Ru(0001) (clean surface), reaction C5H14NSi* + H2 → SiMe3(NMe2) + H* at a full inhibitor layer of (dimethylamino)trimethylsilane (bound by SiMe3(NMe2) → SiC5H14N* + ½ H2; 1.9 per nm²), 1.57 nm² cell, gas at 10 Pa by transition-state theory on optB88-vdW//r2SCAN+rVV10 (remark: r2SCAN+rVV10 missed its lab check on layers' densities and losses; a barrierless path may exist; includes a rearrangement of the surface; the adsorbed molecule has a nearly broken bond) => activation energy of the reaction from the adsorbed state, from the local Arrhenius slope at 250 °C 0.17 eV, log10 of the forward rate constant from the adsorbed state (s⁻¹) at 250 °C 11.4
gaseous SnMe3(iPr), name: isopropyltrimethyltin by B2GP-PLYP-D3(BJ)//ωB97X-D3(BJ) (remark: not checked against measurements) => vertical ionization energy 8.73 eV, adiabatic ionization energy 7.77 eV
the aqueous conversion of [TaO(C3H2O4)(OH)2(H2O)]⁻ (distorted octahedral, singlet, ligand bound by 2 carboxyl O) to [TaO(C3H2O4)(OH)2]⁻ (square pyramidal, singlet, ligand bound by 2 carboxyl O), balanced by liquid water; ligand, in any protonation state: malonate by ωB97M-V/SMD//B3LYP-D4 with no outer waters (remark: not checked against measurements) => ΔG°(25 °C) 13.4 kJ mol⁻¹
Pd2Al3 [P-3m1], Al vacancy, site of multiplicity 2 and symmetry 3m. by PBEsol + dilute-defect thermodynamics (remark: the same calculation in r2SCAN missed its lab check on diffusion in compounds) => effective defect formation energy E_f,eff from the local Arrhenius slope of concentration at 300 °C, stoichiometric compound 2.41 eV, effective formation energy at 300 °C with 0.2 at.% excess Al 2.66 eV, effective formation energy at 300 °C with 0.2 at.% excess Pd 2.10 eV
single ruthenium adatom on the (111) surface of copper with quarter-monolayer nitrogen coverage by r2SCAN+rVV10 (remark: the adatom is metastable, as it's lower once it enters or rearranges the surface; the added element's arrangement is assumed) => nearest-neighbour distance to N at the preferred adsorption site 1.80 Å, Δz from the clean surface's topmost atom, at the most stable binding site 1.09 Å, Bader charge at the most stable site 1.25 e, magnitude of the Hirshfeld atomic spin population N↑ − N↓ of the adatom at the minimum-energy site 0.57 Bohr magnetons
initially bare C-type (bixbyite) In₂O₃(111) after HF adsorption to a surface coverage of 3.4 per square nanometer, reaction HF(g) → HF(surface, split or whole), 1.78 nm² cell by RPBE//r2SCAN+rVV10 (remark: not checked against measurements; a rebuilt layer, which a real surface needn't reach) => average ΔE of reaction over the coverage range from zero to the present coverage -1.03 eV, incremental reaction energy, averaged from 1.7 per nm² up to this coverage -0.65 eV
bare Si(100), with buckled dimers (p(2×2)), N atom (bonded to 2 C and Si) of intact adsorbed SiH3(NiPr2), coverage 0.85 per nm² by HSE06 ΔSCF on r2SCAN+rVV10 geometries (remark: not checked against measurements; at best metastable, as a reacted form is lower) => N 1s photoelectron binding-energy shift ΔEb, taking N bonded to 2 C and Si in gaseous SiH₃(NiPr₂) as zero 0.09 eV
oxygen vacancy in amorphous In–Ga–O (In:Ga = 1:1), 180-atom sample no. 1, Fermi level at the conduction band minimum, against ½O2 by HSE06 (remark: a learned potential made the glass; not checked against measurements) => min. E_f over sites (charge state 0) 2.24 eV
gas-phase dissociation Nb(O)H3⁺ (rearranged) → Nb(O)H2⁺ (rearranged) + H by ωB97M-V//ωB97X-D3(BJ) (remark: not checked against measurements; a ground state's spin is unsure) => energy of dissociation at 0 K 2.42 eV
Ge₂LaLi [Pnma], r2SCAN structure, axes b < a < c by LAK => Sharvin conductance per unit area through the (111) plane 0.187 ×10¹⁵ S/m²
CH₃ on the 0.25 ML fcc-O (2×2) precovered Ir(111) surface, coverage 0.98 per nm², intact by r2SCAN+rVV10 => closest bonding distance of adsorbate C to surface Ir 2.10 Å, largest change in C–H bond distance upon adsorption 0.012 Å
amorphous In-Zn oxide (In:Zn = 1:3), O atom (neighbours Zn at 1.93 Å (which has 3 O), Zn at 2.00 Å (4 O), In at 2.09 Å (5 O), In at 2.13 Å (6 O); 2.77 Å from the defect) at an O vacancy holding one H (charge +1; as H on metal; the missing O was bonded to 2 In and 2 Zn; nearest metals Zn at 1.8 Å, Zn at 2.3 Å, In at 2.5 Å, In at 2.6 Å and Zn at 2.8 Å) by r2SCAN (remark: not checked against measurements; a learned potential made the glass; without the cell's charged background, about 0.2 eV higher per unit of positive charge; with the core hole its sign may differ) => ΔEB(O 1s, initial state) with respect to the pristine-film O average -0.34 eV, ΔEB(O 1s, initial state) with respect to the same site in the defect-free cell 0.27 eV
one Nb atom on defect-free freestanding single-layer GaSe, at the transition state for passing through by r2SCAN+rVV10 (remark: the top is a crossing of two electronic states; the highest hop lies on one face, not in the crossing) => out-of-plane distance from the centre plane of the sheet 3.86 Å, Bader charge of Nb 0.61 e, Hirshfeld spin population of Nb, N↑ − N↓ 3.48 Bohr magnetons, N↑ − N↓ 5 Bohr magnetons, shortest niobium–selenium distance 2.58 Å, shortest niobium–gallium distance 2.68 Å
cubic AsB [F4̄3m], point defect C_{B}, neutral, 1 unpaired electron by HSE06 (partly with r2SCAN force constants) + T-matrix and Boltzmann transport (remark: the same calculation in r2SCAN missed its lab check; leaves out scattering by the defect's spin or reorientation; rough, as its electronic state depends on the k-points; the force constants are rough) => κL at 300 K with 1 × 10¹⁷ defects/cm³ 1610 W m⁻¹ K⁻¹, 300 K lattice thermal conductivity at a defect density of 1E18 cm-3 1480 W m⁻¹ K⁻¹, kL (300 K, defect conc. 1e19 cm⁻³) 864 W m⁻¹ K⁻¹, lattice contribution to the thermal conductivity at 300 K with 1 × 10²⁰ defects per cm³ 257 W m⁻¹ K⁻¹, phonon thermal conductivity at 300 K and a defect density of 1 × 10²¹ cm⁻³ 89.1 W m⁻¹ K⁻¹
amorphous form of InGaZnO₄, O atom (bonded to 1 In, 1 Ga and 1 Zn; 3.65 Å from the defect) at an O vacancy holding one H (charge -1; as H on metal; the missing O was bonded to 2 In, 1 Ga and 1 Zn; nearest metals Zn at 1.6 Å, Ga at 2.2 Å, In at 2.4 Å, Ga at 3.1 Å and In at 3.3 Å) by r2SCAN (remark: such values missed their lab check; a learned potential made the glass; metals trap two of the electrons, and in HSE06 such forms are almost never as stable as charge +1) => oxygen-17 quadrupolar coupling C_Q 5.20 MHz, EFG asymmetry parameter η 0.77
reaction Ti(CH3CH(CH3)O)3(NH3)* → Ti(CH3CH(CH3)O)3* + NH3* on N/Ti-terminated TiN(100) by rev-vdW-DF2 (remark: the saddle is mainly another motion than the bond's breaking) => Ti-N bond length in the transition state (breaking bond) 2.99 Å, magnitude of the TS imaginary frequency with the slab atoms held fixed 108 cm^-1, net adsorbate charge at the transition state from Bader analysis -0.36 e, zero-point energy correction to the forward activation energy -0.01 eV
gas-phase ion-pair formation e⁻ + GeF4(thf) → GeF3(thf)⁺ + F⁻ + e⁻, thf: tetrahydrofuran by B2GP-PLYP-D3(BJ)//ωB97X-D3(BJ) (remark: not checked against measurements) => thermochemical onset at 0 K 8.47 eV
gas-phase reaction SiH3(tBu) → SiH4 + Me2C=CH2 by transition-state theory on ωB97M-V//PBE0-D3(BJ) (remark: not checked against measurements) => lg(k∞/s⁻¹) at T = 200 °C -26.5, lg(k∞/s⁻¹) at T = 300 °C -19.5, lg(k∞/s⁻¹) at T = 400 °C -14.6
CH₃(ads) → CH₂(ads) + H(ads) on the W(110) surface by RPBE//rev-vdW-DF2 => forward barrier Ea,fwd, referenced to the adsorbed reactant 0.62 eV
an isolated pair of neutral Cs and Pb atoms, lowest electronic state found, relative to the separate atoms by scalar-relativistic ωB97M-V (remark: not checked against measurements; lacks spin-orbit coupling, which matters here) => interatomic potential at 1.2 Å 172.0 eV, interatomic potential at 1.3 Å 117.4 eV, interatomic potential at 1.4 Å 81.54 eV, interatomic potential at 1.5 Å 57.29 eV, interatomic potential at 1.6 Å 40.53 eV, interatomic potential at 1.8 Å 20.41 eV
ordered Hf₀.₅Zr₀.₅O₂ [Pc], point defect Al_{Hf}, polar orthorhombic phase, Hf and Zr in alternate (001) planes, charge 0, spin 1/2, about C1 symmetry, nucleus: Al with 6 O at 1.90 to 2.00 Å, part of the defect, 1.97 Å from the atom with the most spin by r2SCAN on HSE06 geometries (remark: a lower, rearranged state exists; the isotropic part lacks core polarization) => ²⁷Al isotropic hyperfine coupling constant -24.1 MHz, axial hyperfine coupling constant b of ²⁷Al with A∥ = a + 2b 0.74 MHz
Ruddlesden-Popper phase Sr₂HfO₄, (001) film at 0% biaxial strain, space group P42/ncm, the ideal Ruddlesden-Popper cell's axes a ≤ b by r2SCAN+rVV10 (remark: this method missed its lab check; r2SCAN+rVV10 missed a lab check of how strain shifts anatase's soft mode) => soft-mode frequency along the a axis 135 cm^-1, frequency of the b-polarised soft phonon 135 cm^-1, wavenumber of the soft transverse optical phonon polarised along c 164 cm^-1, relative contribution of the soft mode to the lattice dielectric constant along a 0.17, relative weight of the soft mode in the phonon part of the permittivity (E ∥ b) 0.17, relative weight of the soft mode in the phonon part of the permittivity (E ∥ c) 0.20
layered hexagonal (held flat) AlN with Mg on 8.33% of the cation sites and Ti on 8.33% of the cation sites, clamped to the wurtzite phase's (0001) plane at 0% biaxial strain, one quasi-random Al40Mg4Ti4N48 cell by r2SCAN (remark: not checked against measurements) => a-axis lattice parameter 3.151 Å, c-axis lattice parameter 4.418 Å
polar orthorhombic (Pca21) HfO2 with N on 9.38% of the anion sites and compensating vacancies on 4.69% of the O sites, stress-free, Hf32O55N6 cell by r2SCAN+rVV10 (remark: not checked against measurements) => average ion-clamped dielectric constant ε∞ 4.97